Computed values

We ran mBEEF on monoclinic HfPtZn in P21/m, no. 11 and found that its electronic DOS in a window of about ±0.4 eV centered on the Fermi energy is 0.410 states/eV per atom.

When a lanthanum-for-yttrium substitution (LaY) (17-fold site) in monoclinic Y3Ag3Ga8 in C2/m, no. 12 (1 in 6) is calculated with AM05, the electronic DOS in a window of about ±0.4 eV centered on the Fermi energy is 0.290 states/eV per atom.

When Ga3AlNAs3 in Pmm2 is calculated with HSE, the electronic DOS in a window of about ±0.4 eV centered on the Fermi energy is 0.017 states/eV per atom.

When Zn substituting for Co (site 1 of 2) in C14 TaCo2 in P63/mmc (1 in 24) is calculated with HISS (remark: doubtful: the cells may be in different spin or electronic states, so their differences needn't come from the stated change), the electronic DOS in a window of about ±0.4 eV centered on the Fermi energy is 0.342 states/eV per atom, the spin polarisation near the Fermi level is 41.25 %, the net spin magnetisation per cell is 47.21 μB and the largest local magnetic moment (spin contribution) is 2.111 μB.

We ran N12 on CaAg2Sn in Pmmn and found that its electronic DOS in a window of about ±0.4 eV centered on the Fermi energy is 0.237 states/eV per atom.

We ran DFT-LDA on a titanium-for-vanadium substitution (Ti_V) in tetragonal V4W5 in I4/mmm, no. 139 (25% Ti) and found that its electronic DOS in a window of about ±0.4 eV centered on the Fermi energy is 0.904 states/eV per atom.

We ran r²SCAN on a cesium-for-barium substitution (CsBa) in rhombohedral BaCa3Ir in R-3m, no. 166 (1 in 7) and found that its electronic DOS in a window of about ±0.4 eV centered on the Fermi energy is 0.717 states/eV per atom.

We ran r²SCAN on trigonal Pt2In3 in P-3m1, no. 164 and found that its electronic DOS in a window of about ±0.4 eV centered on the Fermi energy is 0.223 states/eV per atom.

We ran HSE on cubic Sc6In2N in Fm-3m, no. 225 and found that its electronic DOS in a window of about ±0.4 eV centered on the Fermi energy is 0.749 states/eV per atom.

We ran r²SCAN+rVV10 on Pt2B in P63/mmc and found that its electronic DOS in a window of about ±0.4 eV centered on the Fermi energy is 0.487 states/eV per atom.

We ran HSE12s on a lutetium-for-indium substitution (LuIn) in tetragonal InBi (indium bismuthide) in P4/nmm, no. 129 (6.25% Lu) and found that its electronic DOS in a window of about ±0.4 eV centered on the Fermi energy is 0.266 states/eV per atom.

When a neutral Y-on-Zn antisite in Y3Zn2Ga in P4/mmm (24-atom cell) is calculated with GGA-PBEsol, the electronic DOS in a window of about ±0.4 eV centered on the Fermi energy is 0.929 states/eV per atom.

When Cu3FeS4 in I-42m is calculated with GGA-PBEsol, the electronic DOS in a window of about ±0.4 eV centered on the Fermi energy is 0.619 states/eV per atom, the spin polarisation near the Fermi level is 16.48 % and the largest local magnetic moment (spin contribution) is 2.349 μB.

We ran SCAN on neutral hydrogen at an interstitial site (H_i) in rhombohedral Sr2Pt3Sn in R-3m, no. 166 (24-atom cell) and found that its electronic DOS in a window of about ±0.4 eV centered on the Fermi energy is 0.414 states/eV per atom.

When MgScPd6 in P4/mmm is calculated with vdW-DF3-opt1, the electronic DOS in a window of about ±0.4 eV centered on the Fermi energy is 0.826 states/eV per atom.

When trigonal Ag3Cu2Al3 in P3m1, no. 156 is calculated with AM05, the electronic DOS in a window of about ±0.4 eV centered on the Fermi energy is 0.309 states/eV per atom.

We ran GGA-PBEsol on tetragonal CaLa2Zn3 in P4/mmm, no. 123 and found that its electronic DOS in a window of about ±0.4 eV centered on the Fermi energy is 0.825 states/eV per atom.

We ran r²SCAN+rVV10 on SrMg2Zn9 in C2/m and found that its electronic DOS in a window of about ±0.4 eV centered on the Fermi energy is 0.276 states/eV per atom.

We ran optB88-vdW on Ca substituting for Sr in SrZnSb2 in P4/nmm (1 in 8) (remark: doubtful) and found that its electronic DOS in a window of about ±0.4 eV centered on the Fermi energy is 0.172 states/eV per atom.

When N substituting for O (next to 2 W) in IrWO5 in Amm2 (10% N) is calculated with HSE03, the electronic DOS in a window of about ±0.4 eV centered on the Fermi energy is 0.160 states/eV per atom.

When a neutral vacant zirconium site (VZr) in tetragonal ZrNi2Cu in I4/mmm, no. 139 (32-atom cell) is calculated with GGA-PBEsol, the electronic DOS in a window of about ±0.4 eV centered on the Fermi energy is 0.510 states/eV per atom.

When a thallium-for-gallium substitution (TlGa) (5-fold site) in tetragonal SrIn4Ga3 in P4/mmm, no. 123 (1 in 12) is calculated with r²SCAN, the electronic DOS in a window of about ±0.4 eV centered on the Fermi energy is 0.320 states/eV per atom.

When a neutral vacant silver site (VAg) (site 4 of 5) in tetragonal MgAg12Sn3 in P4/mmm, no. 123 (32-atom cell) is calculated with revTPSS, the electronic DOS in a window of about ±0.4 eV centered on the Fermi energy is 0.327 states/eV per atom.

When a copper-for-rhodium substitution (CuRh) in cubic SrMgRh4 in F-43m, no. 216 (25% Cu) is calculated with MS2, the electronic DOS in a window of about ±0.4 eV centered on the Fermi energy is 0.911 states/eV per atom.

When blue gold (AuIn2) is calculated with vdW-DF-C09, the electronic DOS in a window of about ±0.4 eV centered on the Fermi energy is 0.322 states/eV per atom.

We ran r²SCAN on P substituting for C in V4SnC2Se in P-6m2 (1 in 8) and found that its electronic DOS in a window of about ±0.4 eV centered on the Fermi energy is 0.686 states/eV per atom.

We ran GGA-PBEsol on Mn substituting for Pd (10-fold site) in Pd5S2 in P-1 (1 in 20) (remark: doubtful: the average over energy may be far from the value at the Fermi level itself, and can even change the other way) and found that its electronic DOS in a window of about ±0.4 eV centered on the Fermi energy is 0.574 states/eV per atom.

When tetragonal Co2HfSi2 in I4/mmm, no. 139 is calculated with HSEsol, the electronic DOS in a window of about ±0.4 eV centered on the Fermi energy is 0.292 states/eV per atom.

When an aluminum-for-germanium substitution (AlGe) (site 2 of 3) in trigonal ZrNi6Ge6 in P-31m, no. 162 (1 in 18) is calculated with DFT-LDA, the electronic DOS in a window of about ±0.4 eV centered on the Fermi energy is 0.646 states/eV per atom.

We ran HSE on hexagonal Mg3YSc3 in P63/m, no. 176 and found that its electronic DOS in a window of about ±0.4 eV centered on the Fermi energy is 1.009 states/eV per atom.

We ran GGA-PBEsol on Zr substituting for Hf in Be17Hf2 in R-3m (1 in 4) and found that its electronic DOS in a window of about ±0.4 eV centered on the Fermi energy is 0.159 states/eV per atom.

We ran r²SCAN on Cd substituting for Ru in RuO2 in P42/mnm (12.5% Cd) (remark: doubtful: the average over energy may be far from the value at the Fermi level itself, and can even change the other way) and found that its electronic DOS in a window of about ±0.4 eV centered on the Fermi energy is 0.571 states/eV per atom.